First-principles data

Formula	Symmetry	System	Theory	Remark	Result
B2Mo3	P4/mbm, No. 127	-	RPBE	+1.52 eV on another face	E_ads(C) from RPBE 1.91 eV
InGaAl2Sb4	I-42m	-	DD-RSH-CAM with spin-orbit coupling	-	theoretical bandgap 1.17 eV
Ga3Ge2O14Sr3Ta	P321, No. 150	-	DFT (r2SCAN)	-	hydrogenic donor binding energy 56.7 meV; orbit radius of a donor electron in the hydrogenic model 9.9 Å; ε_static (point-charge screening) 13.2
AlLaSiZn2(010)	Imm2, No. 44	-	r²SCAN+rVV10	-	E_surf 1.27 J/m^2
NO2SmZr	Pmn2_1, No. 31	-	DD-RSH-CAM	4f levels left out	theoretical bandgap 4.28 eV
MgPt3	Pm-3m, No. 221	compare: mixture	RPBE against the same mixture	-	RPBE energy relative to the mixture of competing phases -40 meV atom⁻¹
Co2MoO7Te	R3, No. 146	-	r²SCAN+U+rVV10	-	volume per atom 14.6 Å3/atom
Fe2InTc	Cmcm, No. 63	-	DFT (r2SCAN)	the magnetic order is undecided	net spin moment 1.38 Bohr magnetons per atom